Relaxed structures from a DFT study of an O vacancy near the interface of HfO2/SiO2 on Si(001)

They can include metastable forms and reference structures, such as a clean host or a free molecule. Learned potentials proposed many of the starting structures, and made any amorphous part.

A periodic cell (H8Hf66O259Si244, charge +1, net moment 1 μB), relaxed in HSE06:
577
Lattice="10.8885 10.8885 0 -10.8885 10.8885 0 1.0762 -0.3654 37.9438" pbc="T T T"
O -8.031 13.613 0.144
O 2.855 13.609 0.137
O -2.565 8.106 0.196
O -2.559 18.995 0.198
Si -1.427 9.264 0.263
Si -6.857 14.74 0.29
Si 4.031 14.732 0.281
Si -1.424 20.155 0.269
Si 1.599 1.729 0.423
Si 2.007 7.057 0.374
Si -6.779 9.393 0.43
Si 4.109 9.387 0.426
Si 1.604 12.606 0.428
Si 2.014 17.947 0.389
Si -3.686 6.972 0.497
Si -3.676 17.857 0.498
Si -1.713 3.57 0.615
Si -3.38 12.688 0.585
Si 7.499 12.684 0.575
Si -1.707 14.462 0.622
Si 0.244 8.149 1.545
Si -8.057 10.944 1.623
Si 2.836 10.937 1.627
Si 0.246 19.039 1.551
Si 3.024 5.462 1.715
Si -5.251 8.194 1.747
Si 5.639 8.189 1.742
Si -2.406 10.902 1.714
Si 8.478 10.904 1.711
Si -5.217 13.671 1.662
Si 5.67 13.67 1.661
Si 3.033 16.344 1.716
Si -2.578 5.385 1.798
Si -2.573 16.274 1.806
Si 0.101 2.764 1.852
Si 0.107 13.649 1.853
Si -1.101 6.793 2.991
Si -9.357 9.536 2.999
Si 1.529 9.532 2.998
Si -3.853 9.571 3.047
Si 7.034 9.569 3.043
Si -6.616 12.269 2.979
Si 4.273 12.267 2.98
Si -1.097 17.683 2.997
Si 1.559 4.159 3.065
Si -6.543 6.799 3.124
Si 4.344 6.799 3.121
Si 1.563 15.045 3.066
Si -1.105 1.292 3.185
Si -3.964 4.109 3.155
Si -1.102 12.179 3.187
Si -3.963 14.997 3.158
Si -2.54 2.708 4.429
Si 0.213 5.489 4.435
Si -7.974 8.189 4.38
Si -2.481 8.164 4.365
Si 2.914 8.189 4.379
Si -5.257 10.916 4.38
Si 5.633 10.914 4.38
Si -7.961 13.63 4.373
Si -2.537 13.595 4.43
Si 2.93 13.628 4.375
Si 0.217 16.376 4.437
Si -2.482 19.054 4.367
Si -5.243 5.468 4.534
Si -10.633 10.838 4.49
Si 0.258 10.836 4.491
Si -5.245 16.357 4.532
Si -1.156 4.091 5.764
Si 4.252 4.082 5.796
Si -3.829 6.836 5.798
Si 1.569 6.845 5.772
Si 7.058 6.836 5.797
Si -6.601 9.543 5.753
Si -1.15 9.497 5.788
Si 4.286 9.543 5.753
Si -9.282 12.261 5.78
Si -3.905 12.252 5.773
Si 1.607 12.26 5.781
Si 6.984 12.252 5.772
Si -1.154 14.979 5.765
Si 4.254 14.97 5.797
Si 1.571 17.734 5.774
Si -1.151 20.386 5.789
Si 0.213 2.729 7.122
Si 2.911 5.473 7.127
Si -5.225 8.192 7.129
Si 5.663 8.192 7.129
Si -2.524 10.886 7.104
Si 8.365 10.887 7.105
Si -5.25 13.618 7.13
Si 0.215 13.617 7.123
Si 5.639 13.617 7.131
Si 2.912 16.361 7.128
Si -2.494 5.448 7.155
Si 0.209 8.158 7.156
Si -7.936 10.907 7.15
Si 2.954 10.906 7.152
Si -2.494 16.337 7.154
Si 0.208 19.047 7.156
Si -1.171 1.363 8.464
Si -3.887 4.082 8.487
Si 1.561 4.116 8.479
Si -6.592 6.811 8.48
Si -1.142 6.807 8.526
Si 4.296 6.81 8.48
Si -9.316 9.53 8.487
Si -3.86 9.548 8.491
Si 1.573 9.529 8.488
Si 7.029 9.548 8.491
Si -6.573 12.267 8.512
Si -1.171 12.25 8.464
Si 4.316 12.267 8.514
Si -3.888 14.971 8.486
Si 1.562 15.004 8.479
Si -1.143 17.695 8.525
Si 2.955 2.785 9.824
Si -5.239 5.447 9.85
Si 5.649 5.447 9.849
Si -7.934 8.182 9.847
Si 2.954 8.181 9.847
Si 0.17 10.869 9.816
Si 11.059 10.869 9.816
Si -2.539 13.596 9.842
Si 8.35 13.597 9.843
Si 2.955 13.674 9.825
Si 0.212 5.443 9.874
Si -2.52 8.178 9.866
Si 8.368 8.178 9.865
Si -5.193 10.913 9.858
Si 5.696 10.912 9.859
Si 0.213 16.331 9.873
Si 1.564 1.379 11.058
Si 1.564 12.267 11.058
Si -1.201 4.086 11.182
Si -3.899 6.818 11.206
Si 1.588 6.822 11.206
Si 6.989 6.818 11.204
Si -6.531 9.534 11.185
Si 4.358 9.533 11.186
Si -1.201 14.974 11.18
Si 1.587 17.711 11.205
Si 4.317 4.106 11.257
Si -1.181 9.539 11.251
Si 9.708 9.539 11.25
Si -3.86 12.247 11.274
Si 7.029 12.248 11.275
Si 4.317 14.995 11.258
Si 0.177 2.655 12.416
Si -7.919 10.975 12.387
Si 2.97 10.974 12.386
Si 0.176 13.543 12.415
Si -2.548 5.466 12.557
Si 2.967 5.518 12.593
Si -5.204 8.181 12.62
Si 0.222 8.175 12.564
Si 5.685 8.18 12.621
Si -5.211 13.619 12.642
Si 5.678 13.62 12.643
Si -2.547 16.354 12.555
Si 2.967 16.407 12.592
Si 0.222 19.064 12.563
Si -2.556 10.851 12.684
Si 8.333 10.85 12.683
Si 1.532 4.044 13.69
Si -9.218 9.606 13.728
Si 1.671 9.605 13.728
Si 1.531 14.933 13.688
Si -1.157 6.819 13.914
Si -6.608 12.204 13.913
Si -1.099 12.212 13.909
Si 4.281 12.204 13.912
Si 9.79 12.212 13.908
Si -1.157 17.707 13.913
Si -6.634 6.923 14.036
Si 4.256 6.921 14.037
Si -3.872 15.014 14.002
Si 7.015 15.014 14.006
Si -3.882 9.481 14.137
Si 7.008 9.48 14.137
Si 2.622 2.52 15.05
Si 0.045 5.18 15.048
Si 2.622 13.409 15.046
Si 0.046 16.069 15.046
Si 0.565 0.188 15.145
Si 0.567 11.077 15.145
Si -2.16 2.971 15.164
Si -7.606 8.779 15.201
Si 3.285 8.779 15.2
Si -5.789 10.404 15.214
Si 5.101 10.405 15.213
Si -2.16 13.861 15.164
Si -5.029 5.77 15.299
Si 5.862 5.765 15.298
Si -2.645 7.847 15.452
Si 8.243 7.846 15.451
O 1.565 1.397 15.589
O 1.566 12.287 15.588
O -1.048 4.085 15.652
O -1.047 14.975 15.651
O -3.824 6.767 15.757
O 7.065 6.766 15.756
H 0.828 5.803 16.137
H 0.829 16.691 16.136
O 3.046 3.333 16.392
O 3.045 14.226 16.387
O 0.325 10.255 16.547
O -2.721 13.096 16.495
O 8.173 13.089 16.495
O 0.322 21.143 16.547
H -5.511 10.831 16.616
H 5.378 10.831 16.615
O 5.143 5.384 16.71
O 2.505 8.663 16.672
O 5.133 16.289 16.711
O 2.501 19.55 16.673
O -1.976 8.102 16.942
O -1.975 18.988 16.941
Si 1.297 9.37 17.514
Si 1.294 20.259 17.515
Si 2.584 3.395 17.937
Si 2.584 14.282 17.932
O -4.424 14.408 17.928
O 6.467 14.423 17.902
O -0.849 5.932 17.988
Si -3.021 13.606 17.996
Si 7.863 13.61 17.99
O -0.845 16.819 17.99
O 1.066 3.997 18.069
Si 5.316 4.637 18.117
O 1.067 14.884 18.071
Si 5.313 15.529 18.111
Si -1.089 7.521 18.178
O 0.348 8.258 18.205
Si -1.091 18.408 18.18
O 0.344 19.149 18.209
O -1.672 3.494 18.479
O 2.664 12.8 18.546
O -1.668 14.382 18.48
O 3.822 4.217 18.618
Si -0.391 4.508 18.628
O -8.227 12.804 18.558
O 3.822 15.102 18.615
Si -0.388 15.396 18.631
O -8.919 10.27 18.68
O 1.97 10.269 18.682
O -3.381 12.375 18.955
O 7.482 12.391 18.957
O -4.95 5.557 19.295
O 5.945 5.562 19.293
Si -8.828 11.66 19.503
Si 2.062 11.662 19.498
O -1.849 7.768 19.624
O -1.859 18.647 19.622
O 0.557 1.273 19.883
O 0.559 12.168 19.875
O -4.21 10.082 19.982
O 6.668 10.085 19.973
O -0.182 4.738 20.205
Si 7.533 11.445 20.246
O -0.178 15.626 20.209
Si -3.343 11.442 20.254
O -1.755 11.148 20.491
O 9.122 11.147 20.464
Si -4.524 5.185 20.81
Si -4.511 16.075 20.806
O -7.963 11.494 20.855
O 2.926 11.503 20.851
Si -0.498 1.037 21.053
O -3.08 4.549 21.117
Si -0.48 11.931 21.059
O -3.069 15.429 21.107
Si -1.686 7.997 21.22
Si -1.687 18.88 21.218
Hf -4.895 8.798 21.287
Hf 6 8.796 21.282
O -5.619 15.056 21.443
O -4.539 6.66 21.507
O 6.367 6.659 21.507
O 5.262 15.05 21.451
O -0.55 8.972 21.645
O -3.826 12.116 21.632
O 7.061 12.114 21.631
O -0.534 19.842 21.625
O 3.241 5.775 21.674
O 3.246 16.66 21.696
Hf -1.175 4.471 21.816
Hf -1.172 15.365 21.82
O -0.856 2.419 21.901
O -6.737 8.243 21.921
O 4.156 8.242 21.897
O -0.841 13.311 21.91
O -3.047 8.547 22.031
O 7.849 8.554 22.032
O -1.563 6.584 22.067
O -1.567 17.469 22.072
O 2.839 3.166 22.176
Si 3.878 4.384 22.196
O 1.557 7.728 22.15
O 2.822 14.056 22.183
Si 3.872 15.262 22.209
O 1.554 18.603 22.173
O 0.165 0.291 22.334
O 0.214 11.199 22.334
Si 3.014 7.204 22.375
Si 3.012 18.088 22.394
O -5.464 10.26 22.573
O 5.436 10.25 22.576
Hf -7.764 11.942 22.761
Hf 3.108 11.945 22.761
Hf 0.704 9.253 23.134
Hf 0.696 20.142 23.134
O 0.381 4.814 23.152
O 0.389 15.703 23.17
Hf -3.311 6.634 23.306
O -8.294 9.977 23.286
O 2.605 9.979 23.288
Hf -3.315 17.526 23.32
Hf -4.313 11.747 23.516
Hf 6.568 11.747 23.513
O -6.008 12.827 23.571
O 4.868 12.821 23.561
O 1.582 1.834 23.727
O -4.426 5.014 23.837
O 1.598 12.734 23.778
O -4.422 15.903 23.832
Hf -0.454 1.556 23.946
O 3.835 4.612 23.853
O -2.042 4.873 23.945
Hf -0.447 12.456 23.949
O 3.838 15.481 23.872
O 3.342 7.223 24.049
O -2.48 12.883 24.008
O 8.4 12.875 24.01
O -2.037 15.764 23.953
O -5.008 7.606 24.053
O 5.879 7.61 24.056
Hf -6.442 9.204 24.122
Hf 4.448 9.197 24.119
O 3.343 18.099 24.069
Hf 1.838 3.843 24.178
Hf 1.835 14.742 24.208
Hf -0.472 6.044 24.725
O 0.565 7.843 24.663
O -0.257 10.632 24.728
O 10.641 10.624 24.737
Hf -0.475 16.934 24.738
O 0.57 18.733 24.675
O -2.178 7.443 24.779
O -2.165 18.332 24.786
O -4.671 10.162 24.89
O 6.212 10.167 24.898
Hf 5.038 5.924 24.994
Hf -3.392 14.505 25.016
Hf 7.498 14.499 25.017
Hf 5.053 16.815 24.989
O -7.175 11.221 25.08
O 3.7 11.243 25.091
O 0.109 3.072 25.263
O 0.108 13.974 25.285
O 1.365 5.497 25.458
O -4.32 12.573 25.523
O 6.552 12.582 25.519
O 1.367 16.393 25.482
Hf -6.358 13.085 25.702
Hf 4.519 13.089 25.696
O 2.708 3.016 25.896
O -5.309 14.903 25.938
Hf 2.151 7.33 26.008
O -7.181 8.775 26.032
O 3.7 8.791 26.024
O 2.703 13.948 25.976
O 5.585 14.908 25.953
Hf 2.142 18.233 26.008
O 6.696 6.274 26.336
O -4.214 6.289 26.353
O 3.748 6.04 26.511
O -2.282 9.774 26.518
O 8.615 9.769 26.525
O 3.749 16.899 26.522
O -1.123 6 26.6
O -1.108 16.889 26.616
Hf 6.835 10.643 26.748
Hf -4.063 10.658 26.745
Hf -2.593 7.591 26.776
Hf 8.3 7.577 26.786
Hf -0.364 10.445 26.781
Hf 10.533 10.439 26.791
O 1.459 0.778 26.866
O -2.908 3.764 26.914
O 1.273 9.138 26.872
Hf -7.861 10.48 26.915
Hf 3.012 10.485 26.912
O 1.45 11.683 26.868
O -2.91 14.647 26.916
O 1.28 20.012 26.884
O -0.959 12.362 27.046
O 9.927 12.35 27.049
Hf 0.936 2.718 27.159
Hf 0.92 13.62 27.177
O -6.2 11.8 27.352
O 4.675 11.828 27.359
O -4.394 8.844 27.565
O 6.51 8.826 27.558
Hf -4.371 4.923 27.902
Hf -4.385 15.81 27.9
O -0.921 7.927 28.015
O -0.908 18.813 28.042
O 1.931 6.912 28.064
O 1.971 17.794 28.085
O -0.509 3.921 28.203
O -3.636 12.036 28.185
O 7.252 12.038 28.174
O -0.517 14.806 28.216
O 2.233 3.797 28.321
Hf -2.033 13.391 28.381
Hf 8.873 13.394 28.38
Hf 3.405 16.356 28.415
Hf 3.37 5.479 28.491
O -5.987 14.579 28.477
O 4.872 14.611 28.492
O 2.179 14.753 28.473
O -2.876 6.181 28.555
O -2.871 17.07 28.554
Hf -0.94 5.866 28.743
O 5.213 6.401 28.846
Hf -0.939 16.753 28.765
O -5.709 6.408 28.881
O -8.11 9.722 28.88
O 2.758 9.717 28.878
O -0.304 10.315 28.862
O 10.624 10.328 28.872
Hf 0.819 8.513 28.973
Hf 0.839 19.401 28.985
Hf -5.304 12.778 29.207
Hf 5.593 12.777 29.184
O 0.885 12.716 29.341
O 0.913 1.879 29.364
Hf 5.781 8.326 29.386
Hf -5.138 8.365 29.39
O -3.593 14.367 29.417
O 7.282 14.355 29.401
O 5.409 10.478 29.628
O -5.496 10.506 29.66
O -7.172 12.412 29.9
O 3.732 12.374 29.902
O 0.161 6.944 30.11
O 0.203 17.815 30.125
Hf 2.345 2.989 30.206
Hf 2.304 13.746 30.223
O -1.632 12.767 30.273
O 9.256 12.765 30.267
O 2.884 5.123 30.375
O -3.535 8.231 30.383
O 7.388 8.227 30.376
Hf -7.297 10.393 30.532
Hf 3.628 10.35 30.511
Hf -0.053 11.34 30.583
Hf 10.887 11.381 30.582
O -1.358 4.652 30.764
O -1.342 15.564 30.777
O -6.473 8.514 30.913
O 4.427 8.484 30.896
O 0.878 9.367 30.885
O 0.913 20.256 30.884
O -5.041 13.392 31.248
O 5.864 13.363 31.232
Hf -2.965 14.139 31.405
Hf 7.929 14.131 31.399
O 1.934 0.853 31.608
O 1.868 11.803 31.609
O 1.13 14.732 31.607
O 1.057 3.701 31.667
Si 7.715 8.427 31.941
O 3.583 14.432 31.902
Si -0.312 4.504 31.977
Si -3.204 8.413 31.951
Si -0.292 15.442 31.985
O 3.505 3.404 32.06
O -3.851 4.914 32.087
Hf 0.246 7.87 32.146
O -3.813 15.819 32.103
O -1.747 7.847 32.202
O 2.435 18.085 32.208
O -1.707 18.765 32.189
Hf 0.27 18.777 32.152
O 2.391 7.237 32.259
O -3.472 9.949 32.349
O 7.462 9.97 32.321
O -1.057 10.946 32.267
O 9.878 10.988 32.275
Hf 2.511 5.205 32.459
Si -6.07 13.495 32.515
Si 4.819 13.551 32.468
Hf 2.543 16.118 32.549
O 0.347 5.825 32.614
O -3.074 12.602 32.632
O 7.824 12.609 32.638
O -7.696 9.845 32.712
O 3.214 9.89 32.662
O 0.348 16.743 32.679
O -4.418 7.584 32.758
O 6.523 7.603 32.761
O 4.156 12.117 32.842
Si -2.513 11.132 32.939
Si 8.414 11.147 32.932
O -6.653 12.012 32.867
O 4.735 5.983 32.95
Hf -6.806 7.986 32.952
Hf 4.045 7.97 32.968
Si -8.162 11.371 33.002
Si 2.695 11.393 32.977
O 4.706 16.841 32.962
O -1.115 3.602 33.09
Si -4.525 5.93 33.108
Si 6.385 5.958 33.105
O -1.041 14.465 33.073
O 5.38 14.232 33.834
O 0.276 8.721 33.93
O -5.47 14.2 33.853
O 0.309 19.608 33.943
O 1.908 0.792 34.318
O 1.896 11.656 34.316
O 2.444 5.235 34.414
O -3.71 5.843 34.511
O 2.427 16.1 34.455
O -3.702 16.742 34.519
O -2.644 10.961 34.559
O 8.266 10.964 34.552
Si -0.887 14.323 34.744
Si -0.903 3.444 34.752
O 3.403 7.651 34.815
O 3.405 18.515 34.794
O 0.621 2.892 35.094
O 0.632 13.766 35.103
O -1.642 7.463 35.245
O -2.087 13.392 35.24
O -1.626 18.349 35.244
O 3.48 2.531 35.333
O -1.269 4.913 35.298
O 3.471 13.407 35.323
O 8.795 13.395 35.263
O -1.258 15.796 35.274
Si 2.437 6.48 35.443
Si -0.15 8.143 35.368
Si -5.785 13.685 35.386
Si 5.094 13.679 35.365
Si -0.141 19.035 35.376
Si 1.951 1.955 35.46
Si -2.415 6.063 35.488
O -4.688 12.47 35.519
O 6.196 12.469 35.468
Si 1.95 12.814 35.465
Si -2.402 16.948 35.484
Si 2.442 17.38 35.468
Si -3.078 12.143 35.571
Si 7.806 12.14 35.56
O 0.927 6.994 35.717
O 0.935 17.885 35.739
O -0.095 9.219 36.608
O -5.461 14.687 36.627
O 5.422 14.672 36.613
O -0.09 20.112 36.614
O 1.869 1.255 36.913
O 2.863 5.917 36.902
O 1.876 12.115 36.917
O 2.878 16.805 36.913
O -3.042 6.005 36.98
O -3.015 16.88 36.98
O -2.736 11.699 37.07
O 8.114 11.695 37.067
H -0.165 3.627 37.225
H -5.059 9.598 37.161
H 5.828 9.597 37.158
H -0.168 14.518 37.228
O -6.789 7.898 37.895
O 4.099 7.895 37.892
